Computed values

With PET-OMat-S (machine-learned potential), we obtain for MgAuZn2Ge in I4mm (remark: without LO-TO splitting) a top zone-centre optical mode of 232 cm^-1.